bare monoclinic ZrO2(-111), surface Zr atom (bonded to 6 O, and to Cl of the adsorbate; 1.3 Å below the adsorbate-free surface's top heavy atom; one of 4 alike) beside reacted SiMeCl3 (split into CH3Cl2Si (on O and Zr) and Cl (on Zr)), coverage 0.75 per nm² / r²SCAN+rVV10 (remark: other products may be lower) / shortest bond length Zr-O: 2.06 Å / longest bond length Zr-O: 2.21 Å / bond length Zr-Cl (to the adsorbate): 2.64 Å